| Crystal | Case | Method | Remark | Result |
|---|---|---|---|---|
| Cl occupying the oxygen site in underdense a-InGaZnO4 (ρ = 5.24 g cm⁻³) | mean value over the sites | r2SCAN meta-GGA | a learned potential made the glass; not checked against measurements; only 4 of 8 sites gave a value; a lower hop is often missed; one hop doesn't show how mobile it is; the sites that gave a value needn't be typical | lowest single-hop barrier (charge +1, Cl moves to another place) 1.41 eV |
| H_i defect in amorphous In-Ga-Zn oxide, cation ratio In:Ga:Zn = 2:1:2 | 5-site average, local environment 1 In + 1 Zn | HSE06 hybrid DFT | a learned potential made the glass; not checked against measurements; in r2SCAN it would probably ionise first at some sites | lowest single-hop barrier (charge -1, H moves among the metals) 0.68 eV |
| F_O in amorphous In-Ga-Zn-O (In:Ga:Zn = 3:1:1) | mean over 3 sites with 3 In around the defect's anion | HSE06 hybrid DFT | a learned potential made the glass; not checked against measurements; a lower hop is often missed; one hop doesn't show how mobile it is | lowest single-hop barrier (charge +1, F moves to another place) 1.81 eV |
| H_i defect in amorphous In-Hf-Zn oxide, cation ratio In:Hf:Zn = 3:1:2 | mean value over the sites | DD-PBE0 | a learned potential made the glass; not checked against measurements | lowest single-hop barrier (charge +1, the proton moves to another O) 0.67 eV |